Simulation summary

LDA run on niobium nitride (#225) finished: density of states within about 0.2 eV of the Fermi level = 0.475 states/eV per atom
HSE06 run on NaLaAsI (#123) finished: calculated smallest direct gap = 0.611 eV
PBE run on W₂MoS₃Se₃, 2D sheet, +2% in-plane biaxial strain finished: electron effective mass = 0.37 m_e
r²SCAN+D3(BJ) run on Ga4Se3S (P3m1) finished: volume = 23.7 Å³/atom